formula & symmetry & case & theory & remark & result \\
\hline
FePd2Cu & I4/mmm & (100) surface, 9.7 Å film & LDA & - & net magnetic moment μ 0.9 μ_B/atom \\
NbMoAs2 & Pc & - & HSE06 & - & calculated bandgap energy 0.0 eV \\
CaCrF5 & C2/c & - & OFR2 & - & largest local magnetic moment (spin contribution) 2.795 Bohr magnetons \\
Ca$_{3}$MgNb$_{2}$N$_{6}$ & P1, #1 & - & r²SCAN & - & direction-averaged hole mass m$_{h}$ (harmonic mean) 0.723 m_e; Voigt–Reuss–Hill shear modulus 44.56 GPa; aggregate Young's modulus Y (VRH) 115.9 GPa; energy of mixing ΔE$_{mix}$ (reference states: Ca$_{2}$NbN$_{3}$ and Mg$_{2}$NbN$_{3}$, both in space group C2/c) 27.82 meV per atom; isotropic Poisson ratio (VRH) 0.301; polycrystalline P-wave velocity 6.370 km s⁻¹ \\
Zr$_{2}$Al$_{3}$ & Fdd2, #43 & Ti at the Zr position, 1/12 substitution & r²SCAN & - & a 9.567 angstrom; cell length b 13.88 angstrom; cell length c 5.545 angstrom; average distance from the dopant site to its 13 nearest neighbors 3.050 angstrom; change in average atomic volume -1.085 % \\
PdAuAl$_{4}$ & - & film with its surfaces parallel to the (101) planes, slab thickness ca. 14 Å, Miller indices {111} in the underlying cubic lattice, In substitution at the outermost Al positions & GGA-PBEsol & - & avg. NN distance r$_{NN}$ 2.560 angstrom; geometric thickness (center to center of the outermost atoms) 12.75 angstrom; nearest-neighbour separation between a substitutional atom and the host film 2.680 angstrom \\
AuNbS$_{3}$ & Cmcm, #63 & neutral H at an interstitial site, supercell of 30 atoms & TPSS & - & N(E) within ~0.4 eV of E$_{F}$ 0.178 states/eV per atom \\
SrPd4Si2 & P42/mnm & neutral Sr interstitial, 28-atom cell, from the pure elements & GGA-PBEsol & doubtful: the cell, or its vacuum, may be too small for this result & formation energy 3.3 eV \\